Task: estimate the HSE06, with the vacuum from r2SCAN+rVV10 result for AlGaS₃ (0001) (#166).
Answer: ionisation energy by HSE06 at the most stable face 7.90 eV

Q: What does HSE06, with the vacuum from r2SCAN+rVV10 give for Ag₃Rb₃As₂ (0001) (#166)?
A: The ionisation energy by HSE06 at the most stable face is 2.73 eV and the electron affinity by HSE06 is 0.84 eV.

Task: estimate the HSE06, with the vacuum from r2SCAN+rVV10 result for Bi₂LaO₄I (0 0 1) (#123).
Answer: ionisation energy by HSE06 at the most stable face 7.21 eV and electron affinity by HSE06 5.12 eV

Task: estimate the HSE06, with the vacuum from r2SCAN+rVV10 result for BiLi₂Rb (0 0 1) (#59).
Answer: ionisation energy by HSE06 at the most stable face 2.37 eV and electron affinity by HSE06 1.39 eV

Q: What does HSE06, with the vacuum from r2SCAN+rVV10 give for PbBaO₂ (1 0 0) (#57)?
A: The ionisation energy by HSE06 at the most stable face is 5.49 eV and the electron affinity by HSE06 is 2.33 eV.

Task: estimate the HSE06, with the vacuum from r2SCAN+rVV10 result for anti-K2NiF4-type Bi₂Ca₄O (0 0 1).
Answer: ionisation energy by HSE06 at the most stable face 4.00 eV and electron affinity by HSE06 2.58 eV

Q: What does HSE06, with the vacuum from r2SCAN+rVV10 give for Ag₂SrS₂ (0 0 1) (#141)?
A: The ionisation energy by HSE06 at the most stable face is 5.25 eV and the electron affinity by HSE06 is 2.29 eV.

Task: estimate the HSE06, with the vacuum from r2SCAN+rVV10 result for YSI (0 0 1) (#59).
Answer: ionisation energy by HSE06 at the most stable face 6.93 eV and electron affinity by HSE06 3.63 eV

Q: What does HSE06, with the vacuum from r2SCAN+rVV10 give for TlAsS₃ (1 1 0) (#71)?
A: The ionisation energy by HSE06 at the most stable face is 6.48 eV and the electron affinity by HSE06 is 4.53 eV.

Task: estimate the HSE06, with the vacuum from r2SCAN+rVV10 result for TlOCl (0001) (#166).
Answer: ionisation energy by HSE06 at the most stable face 8.86 eV and electron affinity by HSE06 6.95 eV

Task: estimate the HSE06, with the vacuum from r2SCAN+rVV10 result for the (0001) surface of RbKLiP (P-3m1).
Answer: ionisation energy by HSE06 at the most stable face 1.57 eV and electron affinity by HSE06 0.36 eV

Task: estimate the HSE06, with the vacuum from r2SCAN+rVV10 result for BiSrLi (1 0 1) (#62).
Answer: ionisation energy by HSE06 at the most stable face 2.96 eV and electron affinity by HSE06 2.03 eV